Computed values

Formula; Space group; Case; Method; Remark; Surface energy [J/m2]
SrTcO3; C2/m; (100) surface, 18.2 Å film; DFT-r2SCAN; -; 0.52
Ni₆Zn₂Ge (nickel zinc germanide); #189; (101̄0) facet, 5.9 Å film; DFT-PBEsol; -; 2.02
Ag-Cu compound AgCu₃; #129; (100) facet, 6.8 Å film; DFT-r2SCAN; -; 1.48
MoP2; Cmc21; (100) surface, 4.7 Å film; PET-OMAD-S (machine-learned potential); -; 2.41
Mn-Co-Al compound MnCo₃Al₄; #123; (110) facet, 10.0 Å film; DFT-PBEsol; -; 2.34
Ru-Ir-Ga compound RuIr₅Ga₄; #123; (110) facet, 8.0 Å film; r2SCAN+SOC; doubtful: it includes the strain energy of another functional's geometry; 1.87
CaCuO2; Cmcm; (001) surface, 3.8 Å film; DFT-HSE06; doubtful: it includes the strain energy of another functional's geometry; 0.91
(112̄0)-oriented RbAlSbH surface; #160; 8.7 Å film; r2SCAN+SOC; doubtful: it includes the strain energy of another functional's geometry; 0.39
CaScSe₂ (calcium scandium selenide); #123; (110) facet, 8.4 Å film; MACE-MPA-0 (machine-learned potential); -; 0.35
(010)-oriented CN surface; #58; 7.9 Å film; DFT (LDA); doubtful: it includes the strain energy of another functional's geometry; 2.29
La-Au-Cu-Ga compound LaAuCuGa₂; #129; (110) facet, 6.5 Å film; DFT-r2SCAN; -; 1.20
Sc-Ti-Co compound ScTi₂Co₃; #123; (110) facet, 8.4 Å film; DFT-PBEsol; -; 1.89
PbF₃ (lead fluoride); #225; (001) facet, 13.5 Å film; PET-MAD-S 1.6 (machine-learned potential); -; 0.19
(100)-oriented Sr₂Zn₃As₂O₂ surface; #139; 4.1 Å film; DFT-r2SCAN; -; 0.89
(010)-oriented Sc₃Sb₂Te surface; #12; 12.3 Å film; PET-MAD-S 1.6 (machine-learned potential); -; 1.19
Ir-In compound IrIn₃; #62; (100) facet, 3.7 Å film; PET-OMAD-S (machine-learned potential); -; 0.88
Ni-Cu-Al compound Ni₄CuAl₃; #123; (110) facet, 4.1 Å film; DFT-PBEsol; -; 1.87
Ag-In-Sn compound Ag₂In₂Sn; #127; (100) facet, 8.2 Å film; MACE-MPA-0 (machine-learned potential); -; 0.52
CuCdGaS₃ (copper cadmium gallium sulfide); #8; (010) facet, 7.7 Å film; r2SCAN+SOC; doubtful: it includes the strain energy of another functional's geometry; 0.44
La₂PdCuGe₂ (lanthanum palladium copper germanide); #187; (112̄0) facet, 6.4 Å film; PET-OMat-S (machine-learned potential); -; 1.13
(001)-oriented V₃B₃C surface; #63; 7.4 Å film; r2SCAN-L; doubtful: it includes the strain energy of another functional's geometry; 3.38
Y-Pt-Al compound Y₂Pt₆Al; #12; (001) facet, 18.0 Å film; r2SCAN+SOC; doubtful: it includes the strain energy of another functional's geometry; 0.97
(101)-oriented CaRhAsF surface; #129; 10.8 Å film; DFT-PBEsol; -; 0.84
YAlSi (yttrium aluminum silicide); #109; (110) facet, 7.2 Å film; r2SCAN+SOC; doubtful: it includes the strain energy of another functional's geometry; 1.20
CsRbBr2F2; I4mm; (100) surface, 8.3 Å film; HSEsol+SOC; doubtful: it includes the strain energy of another functional's geometry; 0.21
(0001)-oriented C40 NbGe₂ surface; -; 11.3 Å film; DFT-r2SCAN; -; 1.88
(112̄0)-oriented MgCd₂S₂Te surface; #156; 8.5 Å film; PBEsol+D3; doubtful: it includes the strain energy of another functional's geometry; 0.53
Mg3RhCu2; P4/mmm; (110) surface, 11.1 Å film; DFT-r2SCAN; -; 1.33
(112̄0)-oriented ilmenite-type ZnSiO₃ surface; #148; 7.1 Å film; r2SCAN+D3(BJ)-ATM; doubtful: it includes the strain energy of another functional's geometry; 1.45
Mg2La8In; C2/m; (001) surface, 15.2 Å film; SOGGA; doubtful: it includes the strain energy of another functional's geometry; 0.99
BiAlTe₃ (bismuth aluminum telluride); #11; (010) facet, 16.6 Å film; DFT-r2SCAN; doubtful: it includes the strain energy of another functional's geometry; 0.14
Pd-Ni-Au-In compound PdNiAuIn₂; #156; (112̄0) facet, 8.8 Å film; DFT-PBEsol; -; 1.02